Calculated properties

## Sr2MnAsO6 (No. 87), point defect Br_O (site 1 of 2), site fraction 1/24
N12 results
remark: doubtful: the moment doesn't fit the electron count, so bands are partly filled on this k-mesh
net spin magnetization integrated over the cell: 16.78 μ_B
largest atomic spin magnetic moment: 3.628 μ_B

## Na4AgI5 (No. 166), neutral point defect V_I (site 2 of 3), 30-atom supercell
TM results
remark: doubtful
net spin magnetization integrated over the cell: 0.125 μ_B
largest atomic spin magnetic moment: 0.003 μ_B

## V2Pt9Au (No. 123), neutral point defect v_Pt (site 3 of 4), 24-atom supercell
AM05 results
remark: doubtful
net spin magnetization integrated over the cell: 0.697 μ_B

## Zr3Ni4Sb2As2 (No. 42), neutral point defect Ni_Zr (10-fold site), 33-atom supercell
r2SCAN+rVV10 results
remark: doubtful: the moment doesn't fit the electron count, so bands are partly filled on this k-mesh
net spin magnetization integrated over the cell: 2.441 μ_B
largest atomic spin magnetic moment: 1.055 μ_B

## SnS2 (No. 166), point defect Rh_Sn (site 2 of 2), site fraction 1/12
r2SCAN+D3(BJ) results
net spin magnetization integrated over the cell: 1 μ_B
largest atomic spin magnetic moment: 0.175 μ_B

## KAs4O6Br (No. 191), neutral point defect Br_i, 36-atom supercell
r2SCAN results
net spin magnetization integrated over the cell: 1 μ_B
largest atomic spin magnetic moment: 0.392 μ_B

## Ca2LaAgF8 (No. 139), point defect Y_Ca, site fraction 1/4
HSE06 results
remark: doubtful
net spin magnetization integrated over the cell: 0.000 μ_B
largest atomic spin magnetic moment: 0.000 μ_B

## ordered Ba0.75Ca0.25Se (No. 65), point defect As_Se (next to 5 Ba and 1 Ca), site fraction 1/16
r2SCAN results
net spin magnetization integrated over the cell: 1 μ_B

## V2Si2O7 (No. 12), point defect B_Si, site fraction 1/6
GAM results
net spin magnetization integrated over the cell: 11 μ_B
largest atomic spin magnetic moment: 1.910 μ_B

## ordered VSnS2.5Se1.5 (No. 6), point defect Cl_Se (site 2 of 3), site fraction 1/6
HSE12s results
net spin magnetization integrated over the cell: 5.005 μ_B
largest atomic spin magnetic moment: 1.671 μ_B

## α-PbO2-type SnO2 (No. 60), point defect W_Sn, site fraction 1/8
r2SCAN results
net spin magnetization integrated over the cell: 1.969 μ_B

## Ge2AlTaO6, point defect Bi_Ge in a sheet, site fraction 1/6
TASK results
net spin magnetization integrated over the cell: 1 μ_B
largest atomic spin magnetic moment: 0.338 μ_B

## As2Se3 (No. 12), As-site vanadium (3-fold site), site fraction 1/12
TPSS results
net spin magnetization integrated over the cell: 2 μ_B
largest atomic spin magnetic moment: 1.842 μ_B

## In3As2Sb (P63mc), neutral Sb vacancy, 36-atom cell
PBEsol results
remark: doubtful: the moment doesn't fit the electron count, so bands are partly filled on this k-mesh
net spin magnetization integrated over the cell: 0.712 μ_B
largest atomic spin magnetic moment: 0.062 μ_B

## CsMnBiCl6 (P312), neutral Cl vacancy, 27-atom cell
rVV10+U results
remark: doubtful: the run may have ended in a false, metastable or unconverged electronic or spin state
net spin magnetization integrated over the cell: 16 μ_B

## Sc2I3 (No. 12), neutral point defect V_Sc (4-fold site), 30-atom supercell
r2SCAN+D3(BJ) results
remark: doubtful
net spin magnetization integrated over the cell: 3 μ_B